MS-PBEl predicts that Zn₃CdS₃Se (010) [Cm] (9.8 Å film) has an ionization energy of 6.01 eV.
DFT (LDA) predicts that HgCd₂S₂Te (010) [Imm2] (12.9 Å film) has an ionization energy of 5.33 eV.
TASK gives a sheet of Hf3PtS8 [P2/m] (2 layers) an ionization energy of 6.67 eV.
r2SCAN+rVV10 gives a (100) slab of potassium magnesium hydride (K₂MgH₄) [I4/mmm] (10.0 Å film) an ionization energy of 3.84 eV.
DFT (r2SCAN) gives the (001) surface of SrPtH4 [Immm] (3.5 Å film) an ionization energy of 5.95 eV.
DFT-PBEsol gives TlLi₂AsS₄ (100) [I4̄2m] (6.6 Å film) an ionization energy of 6.09 eV.
DFT (LDA) gives a (101̄1) slab of Cs-Na-Bi compound CsNa₂Bi [P3̄m1] (8.9 Å film) an ionization energy of 2.89 eV.
hybrid DFT (HSE06) gives KNOF₂ (100) [Pnma] (3.4 Å film) an ionization energy of 7.64 eV.